Calculations on As substituting for Si in NbSiSe [P4/nmm] (1 in 8) with r²SCAN+D3(BJ)-ATM yield an average DOS within approximately ±0.4 eV of the Fermi level of 0.392 states/eV per atom.

With HSE03, we obtain for neutral antisite Fe on the Zn sublattice (Fe_Zn) in MnFe₂ZnN [P4/mmm] (30-atom cell) a total magnetization of the cell of 54.48 μ_B and a largest atomic spin magnetic moment of 3.469 μ_B.

Calculations on Ga7Al3 [C2/m] with HSE12s yield an average DOS within approximately ±0.2 eV of the Fermi level of 0.330 states/eV per atom.

With DFT-PBEsol, we obtain for the (010) surface of BaCF [C2/m] (10.8 Å film) (remark: doubtful: the cell isn't fully relaxed) an E_vac − E_CBM of 1.1 eV.

With DFT-PBEsol, we obtain for LaCuAlSi2 [I-4m2] a V/N of 18 Å³/atom.

Calculations on Li replacing Be (Li_Be) (site 1 of 2) in BeAs₂ [C2/c] (12.5% Li) with DFT-HSE06 yield a calculated widest band gap in the vicinity of the Fermi level of 0.569 eV and a calculated energy of the lowest unoccupied state relative to the highest occupied state of 0.000 eV.

Calculations on a neutral H self-interstitial (Hᵢ) in KHBr₂ [P6₃/mmc] (32-atom cell, from the pure elements) with DFT-HSE06 (remark: doubtful: two programs disagree under PBEsol) yield an E_f of 1.2 eV.

With DFT-PBEsol, we obtain for Nb replacing Ti (Nb_Ti) (14-fold site) in Ti₂Sn [P6₃/mmc] (1 in 24) a substitutional energy of 0.2 eV.

Calculations on Sb replacing Te (Sb_Te) (site 2 of 4) in BaCu₆SeTe₆ [P2] (1 in 12) with r²SCAN+SOC (remark: doubtful: it includes the strain energy of another functional's geometry) yield a substitutional energy of 0.8 eV.

Calculations on Ag3AsSe4 [P-43m] with r²SCAN+rVV10 yield an average DOS within approximately ±0.4 eV of the Fermi level of 0.385 states/eV per atom.

Calculations on neutral antisite Te on the Sn sublattice (Te_Sn) in CdSn₂Te₃ [I4/mmm] (30-atom cell, from the pure elements) with DFT-HSE06 (remark: doubtful: it includes the strain energy of another functional's geometry) yield an E_f of 1.1 eV.

Calculations on a neutral Cd vacancy in CdPbAs2 [I-42d] (32-atom cell, from the pure elements) with DFT-PBEsol yield an E_f of 1.8 eV.

Calculations on Zn replacing Mn (Zn_Mn) in MnFe₂Pd₄Ni₅ [P4/mmm] (1 in 4) with DFT-PBEsol yield an average DOS within approximately ±0.4 eV of the Fermi level of 0.897 states/eV per atom, a spin polarisation near the Fermi level of -38.72 %, a total magnetization of the cell of 51.26 μ_B and a largest atomic spin magnetic moment of 3.233 μ_B.

Calculations on Bi2OS2 [C2/m] with DFT-r2SCAN yield a V/N of 24 Å³/atom.

With DFT (LDA), we obtain for Rb₂OsO₄ [I4̄2m] (remark: doubtful) a reciprocal of the direction-averaged inverse hole effective mass of 8.422 m_e.

With optB88-vdW, we obtain for Ta5Mo2 [C2/m] (remark: doubtful: it includes the strain energy of another functional's geometry) a formation energy from the elements of -0.1 eV atom⁻¹.